Q: What does RPBE on r²SCAN geometries give for Ir hopping between interstitial positions in Hf (space group No. 194) (remark: the same calculation in r2SCAN missed its lab check; a lower path may be missing)?
A: The energy of the highest saddle above the substitutional guest is 1.91 eV.

Task: estimate the optB86b-vdW on r²SCAN geometries result for Ni hopping between interstitial positions in Ta (space group No. 136) (remark: the same calculation in r2SCAN missed its lab check; a lower path may be missing).
Answer: energy of the highest saddle above the substitutional guest 2.78 eV